DFT results

r2SCAN+rVV10 predicts that a (0 0 1) slab of Sb3AsTe6 (P2_1/m, monoclinic) (Te termination above Sb, Te and Te and, on the other side, Te termination above Sb, Te and Sb) has a mean surface energy γ of 0.23 J m-2 and an isotropic part of the mean tensile surface stress of 0.1 N/m. DFT-r2SCAN predicts that a (0001) slab of Bi3Sc5S (P6_3/mcm, hexagonal) (ScS (out of Sc2S) termination above Sc3Bi3 and, on the other side, Sc (out of Sc2S) termination above Sc3Bi3) has a mean surface energy γ of 0.83 J m-2 and an isotropic part of the mean tensile surface stress of 0.9 N/m. DFT-r2SCAN gives a (0 0 1) slab of Sn4Au (I4_1/a, tetragonal) (2 Sn termination above 2 Sn and, on the other side, Au termination above 2 Sn) a mean surface energy γ of 0.32 J m-2 and an isotropic part of the mean tensile surface stress of 0.0 N/m. DFT-r2SCAN predicts that a (0 0 1) slab of Cr5Se8 (C2/m, monoclinic) (2 Se termination above 3 Cr and, on the other side, 2 Se termination above 2 Cr) has a mean surface energy γ of 0.70 J m-2 and an isotropic part of the mean tensile surface stress of 0.3 N/m.